At the PBEsol on HSE06 geometries level, interstitial Si in silicon (charge -1, spin 1/2, about C2v symmetry, nucleus: Si with 5 Si at 2.35 to 2.46 Å, 2.46 Å from the atom with the most spin, mean of 2 alike) (remark: probably depends on the cell's size; sensitive to the k-mesh) shows a Voronoi spin population of the atom of 0.022 electrons. At the transition-state theory on r²SCAN+rVV10 level, the reaction N-H* + Ru(tmm)(CO)3 → N-Ru(CO)3(tmm·H)* (Ru(tmm)(CO)3 = tricarbonyl(trimethylenemethane)ruthenium) at a full inhibitor layer of acetic acid (bound by AcOH + NH2* → C2H3O2* + NH3; 4.3 per nm²), less one molecule per cell, on NH2/NH-terminated amorphous Si3N4 (4.3 NH2/nm², 4.3 NH/nm²) (A = 1.16 nm², P = 10 Pa) (remark: not checked against measurements; from a constrained structure, not a true saddle; its edge-sharing tetrahedra may be unusually reactive; one patch of a glass that a learned potential made; the slab has a lower form; the true top may be higher; with estimated vibrations) shows a log₁₀ of the Arrhenius prefactor for the surface reaction starting from the adsorbed state, in s⁻¹, at 250 °C of 13.2 and a common logarithm of the forward reaction rate coefficient (per second, from the adsorbed state) at 250 °C of -0.7.